DFT results

crystal  symmetry  case  theory  remark  result
gaseous V(vinyl)4⁻  -  triplet, anion of: tetravinylvanadium  ωB97X-D3(BJ)  -  V-C distance (center to ligand) 2.084 Å; smallest C-V-C angle 109 degrees; largest C-V-C angle 110 degrees
GaF₃ in the amorphous phase  -  reaction Ga* + 3 F* + 2 HCOOH(g) → Ga vacancy + GaF(HCOO)2(g) + 2 HF(g) at a top Ga atom (originally bonded to 5 F), 1.39 nm² surface cell  ωB97M-V//r2SCAN+rVV10  r2SCAN+rVV10 missed its lab check on which materials etch; one site of one small amorphous model  overall reaction energy per atom removed 2.42 eV
hydroxylated β-Ga₂O₃(010) surface (5.8 terminal OH nm⁻², 5.8 bridging OH nm⁻²)  -  reaction O-H* + Ga(acac)3 → O-Ga(acac)2* + Hacac (first ligand exchange), 1.37 nm² surface cell  r2SCAN+rVV10  a bond of the adsorbed molecule has already changed; that state lies past the path's highest saddle  zero-point correction to the adsorption energy before reaction -0.02 eV
hydroxylated bixbyite Y₂O₃(111) surface with 3.1 bridging OH groups per nm²  -  surface Y atom (bonded to 5 O, and to F and O of the adsorbate; 1.6 Å below the adsorbate-free surface's top heavy atom) beside the adsorbed product of the step OH* + CF3COOH → O2CCF3* + H2O, 0.52 nm⁻² coverage  PBEsol ΔSCF on r2SCAN+rVV10 geometries  its lab check passed, but had no case like this; the product may have lower forms; less sure for a transition metal in a compound  core-level Y 3d5/2 binding-energy shift (relative to the substrate's own line) 0.24 eV
dissociation of adsorbed AlH₂F into AlH₂* and F* on Al-terminated Ni₂Al₃(10-11)  -  -  r2SCAN+rVV10//rev-vdW-DF2  the same calculation in rev-vdW-DF2 missed its lab check  activation barrier from the adsorbed reactant 0.37 eV; energy of the transition state relative to the gas-phase reactant -2.15 eV
V2N  P-31m  Ag migration by the interstitial mechanism  PBEsol on r2SCAN geometries  not checked against measurements  migration barrier (within the (001) plane) 1.58 eV; migration barrier (in all three dimensions) 3.23 eV; solution energy at the highest saddle (against bulk Ag) 8.51 eV
aqueous cleavage of the Si-O bond of Si(OH)2-O in the ring Si(OH)2O(Si(OH)2O)2 (a cluster model of strained SiO2) by HF2⁻  -  explicit solvation by 3 further H2O, 1 mol dm⁻³ etchant, by an associative mechanism  ωB97M-V/SMD//B3LYP-D4  this method missed its lab check  Gibbs energy of the intermediate relative to the separated reactants (adduct, 25 °C) 9.7 kJ/mol
HfC  Fm-3m  in tension along [100], other stresses relaxed  DFT-r2SCAN  -  distance between the Hf-C neighbours that the load stretches most (at 0% tensile strain) 2.320 Å; distance between the Hf-C neighbours that the load stretches most (at 1% tensile strain) 2.344 Å; distance between the Hf-C neighbours that the load stretches most (at 2.5% tensile strain) 2.378 Å; distance between the Hf-C neighbours that the load stretches most (at 5% tensile strain) 2.436 Å; distance between the Hf-C neighbours that the load stretches most (at 7.5% tensile strain) 2.494 Å
aqueous cleavage of the Si-O bond of SiF-O at a bridgehead of the cage Si(OSiH2O)3SiH (a cluster model of SiO2) by HF  -  explicit solvation by 3 further H2O, 1 mol dm⁻³ etchant, by an associative mechanism  PBE0-D3(BJ)/SMD//B3LYP-D4  this method missed its lab check; in ωB97M-V/SMD it lies below a neighboring minimum, so is no barrier from that side  Gibbs energy of the second transition state relative to the separated reactants (H transfer, 25 °C) 40.7 kJ/mol
amorphous In-Zn-O with In:Zn = 1:5  -  O atom (bonded to 4 Zn; 2.82 Å from the defect) at interstitial H (charge -1; as H on metal; nearest metals Zn at 1.7 Å, Zn at 1.7 Å, Zn at 2.6 Å, In at 2.6 Å and In at 3.3 Å)  DFT-r2SCAN  such values missed their lab check; a learned potential made the glass; usually not the lowest form at this charge  quadrupole coupling C_Q of ¹⁷O -1.66 MHz; field-gradient asymmetry η 0.45
otherwise uncovered (10-10) surface of InN  -  reaction CH3* + H* → CH4(g) (recombinative desorption) at two bonded surface atoms (In-CH3 and N-H), 1.61 nm² surface cell  r2SCAN+rVV10  this method missed its lab check on barriers  activation barrier 2.36 eV; reverse barrier (from the adsorbed products) 1.02 eV
amorphous 3:2:1 indium-gallium-zinc oxide  -  In atom (with a share of the trapped electrons; neighbours O at 2.07, 2.17, 2.20 and 2.27 Å; nearest metal In at 2.79 Å; 2.82 Å from the defect) at interstitial H (charge -1; as a hydroxyl; nearest metals Ga at 2.4 Å, In at 2.8 Å, In at 3.0 Å, In at 3.2 Å and Ga at 3.2 Å)  DFT-r2SCAN  not checked against measurements; a learned potential made the glass; it may ionize in a larger cell; metals trap two of the electrons, and in HSE06 such forms are almost never as stable as charge +1; includes a lasting rearrangement of the glass; without the cell's charged background, about 0.2 eV higher per unit of positive charge; with the core hole its sign may differ  initial-state In 1s binding-energy shift (relative to its element's mean in the defect-free film) 0.12 eV; initial-state In 1s binding-energy shift (relative to the same atom without the defect) -0.28 eV